A neutral S interstitial in Mo3VS3Te5 [P1] (24-atom cell, from the pure elements) was studied in LDA (remark: doubtful: it includes the strain energy of another functional's geometry), where its E_form equals -0.14 eV. A neutral Al vacancy (site 2 of 3) in La2Cu3ZnAl4 [P-4m2] (30-atom cell, from the pure elements) was studied in PET-OMat-S (machine-learned potential), where its E_form equals 2.07 eV. Within r²SCAN+D3(BJ), V_Pd (q = 0) in orthorhombic Y7Pd2Se2 [Imm2, No. 44] (33 atoms per supercell, pure elements as reference) is found to have an E_form of 2.75 eV. V_Ga (q = 0) in orthorhombic OsGa2 [Fddd, No. 70] (supercell size: 36 atoms, chemical potential limit: Ga-rich) was studied in HSE06 (remark: doubtful: it includes the strain energy of another functional's geometry), where its E_form equals 3.54 eV. Within LDA, a neutral W vacancy in WPd6In [P4/mmm] (32-atom cell, from the pure elements) (remark: doubtful: it includes the strain energy of another functional's geometry) is found to have an E_form of 0.73 eV. Pt_Mg (q = 0) in trigonal Mg3Y3PtCuAl [P3, No. 143] (27 atoms per supercell, pure elements as reference) was studied in r2SCAN, where its E_form equals -1.31 eV. V_Sb (q = 0) (site 2 of 2) in monoclinic Y5ZrSb6 [C2/m, No. 12] (36 atoms per supercell, pure elements as reference) was studied in PBEsol, where its E_form equals 3.27 eV. V_N (q = 0) (next to 1 In, 4 Sc and 1 Y) in monoclinic YSc2InN4 [C2/m, No. 12] (32 atoms per supercell, pure elements as reference) was studied in BLYP (remark: doubtful: it includes the strain energy of another functional's geometry), where its E_form equals 2.66 eV. V_Sr (q = 0) in tetragonal Sr2Cu3Se2O2 [I4/mmm, No. 139] (36 atoms per supercell, pure elements as reference) was studied in r2SCAN (remark: doubtful: a missing or small moment may come from starting with too little spin, or none), where its E_form equals 5.53 eV. Within PBEsol, a neutral Sc vacancy (next to 1 Au and 6 Ga) in Sc4AuGa3 [Pmm2] (32-atom cell, from the pure elements) is found to have an E_form of 2.62 eV. V_Al (q = 0) (site 3 of 3) in hexagonal ScAl2N3 [P-6m2, No. 187] (48 atoms per supercell, pure elements as reference) was studied in MS-PBEl (remark: doubtful: it includes the strain energy of another functional's geometry), where its E_form equals 7.03 eV. Cu_i (q = 0) in trigonal SnSi11 [P31m, No. 157] (supercell size: 36 atoms, chemical potential limit: Sn-rich) was studied in r2SCAN (remark: doubtful), where its E_form equals 1.55 eV.